DFT results

Calculations on the reaction O-H* + Hf(NMe2)4 → O-Hf(NMe2)3* + HNMe2 (Hf(NMe2)4 = tetrakis(dimethylamido)hafnium) on aminated monoclinic HfO2(001) with 3.8 × 10¹⁴ cm⁻² bridging NH2 and 3.8 × 10¹⁴ cm⁻² bridging OH (slab cell with a surface area of 1.06 nm²) with r2SCAN+rVV10 (remark: crowded by its periodic images; the slab has a lower form) yield a Bader charge of the reacting H atom at the transition state of 0.56 e, a Bader charge of the reacting Hf atom at the transition state of 2.50 e and a Bader charge of the reacting N atom at the transition state of -1.22 e. Calculations on tricarbonyl(trimethylenemethane)ruthenium adsorbed on a full inhibitor layer of methanesulfonic acid (bound by MeSO3H → CH3SO3* + ½ H2; 5.6 per nm²) on clean TiN(100) surface (slab cell with a surface area of 1.78 nm²) with transition-state theory on optB88-vdW//r2SCAN+rVV10 (remark: not checked against measurements; its electronic state is in doubt; with estimated vibrations) yield a log10 of the rate constant of molecular desorption in s⁻¹ (150 °C) of 12.8. With rev-vdW-DF2//r2SCAN+rVV10, we obtain for the reaction [C4H9S]* + ZrCp(NMe2)3 → NMe2* + [C4H9S]Zr(C5H5)(NMe2)2 (ZrCp(NMe2)3 = (cyclopentadienyl)tris(dimethylamido)zirconium) at a full inhibitor layer of butanethiol (bound by BuSH → C4H9S* + ½ H2; 6.1 per nm²) on bare W(110) (1.48 nm² cell) (remark: not checked against measurements; an inhibitor lifts off the surface, over an unknown barrier; from a constrained structure, not a true saddle) a transition-state energy (relative to the separated reactants) of 8.59 eV and an activation barrier (from the adsorbed state) of 9.04 eV. Calculations on H2 adsorbed on methylated amorphous SiO2 (a model of SiOCH), with 2.8 Si-CH3 and 1.4 OH per nm², carrying the product of O-H* + Ru(EtCp)(NC4H4) → O-Ru(EtCp)* + pyrrole (slab cell with a surface area of 1.45 nm²) with r2SCAN+rVV10 (remark: one patch of a glass that a learned potential made; the reference surface relaxed to a lower form; the slab may have a lower form) yield a change in the cell's dipole moment on adsorption (positive if its positive end points outward) of -0.02 e Å, a zero-point correction to the adsorption energy of 0.15 eV and a harmonic entropy of adsorption (250 °C, 1 bar) of -120 J/(mol K). With optB88-vdW//r2SCAN+rVV10, we obtain for HfCl4 adsorbed on a full inhibitor layer of acetone (bound by acetone → C3H5O* + ½ H2; 4.4 per nm²), less one molecule per cell, on Ru(0001) (clean surface) (slab cell with a surface area of 1.57 nm²) (remark: not checked against measurements) a molecular adsorption energy (negative if bound) of -1.42 eV. With transition-state theory on rev-vdW-DF2//r2SCAN+rVV10, we obtain for the reaction HfCp2Me2 → C12H15Hf* + H* (by C-H scission; HfCp2Me2 = bis(cyclopentadienyl)dimethylhafnium) on bare Cu(111) (0.88 nm² cell, gas at 10 Pa) (remark: this method missed its lab check on sticking probabilities; assumes that the H is carried off) a log10 of the net rate per site in s⁻¹, ignoring competing reactions (150 °C) of -6.4, a log10 of the net rate per site in s⁻¹, ignoring competing reactions (250 °C) of -5.3, a log10 of the net rate per site in s⁻¹, ignoring competing reactions (350 °C) of -4.5 and a log10 of the net rate per site in s⁻¹, ignoring competing reactions (450 °C) of -3.9. With transition-state theory on rev-vdW-DF2//r2SCAN+rVV10, we obtain for the reaction N-H* + Ru(EtCp)2 → N-Ru(EtCp)* + EtCpH (Ru(EtCp)2 = bis(ethylcyclopentadienyl)ruthenium) at a full inhibitor layer of phenol (bound by phenol → C6H5O* + H*; 1.7 per nm²) on a-Si3N4 with 4.3 NH2/nm² and 4.3 NH/nm² (1.16 nm² surface unit cell, gas-phase pressure of 10 Pa) (remark: not checked against measurements; its edge-sharing tetrahedra may be unusually reactive; one patch of a glass that a learned potential made; the slab has a lower form; with estimated vibrations) a log10 of the net rate per site in s⁻¹, ignoring competing reactions (150 °C) of -21.5, a log10 of the net rate per site in s⁻¹, ignoring competing reactions (250 °C) of -17.7 and a log10 of the net rate per site in s⁻¹, ignoring competing reactions (350 °C) of -15.0.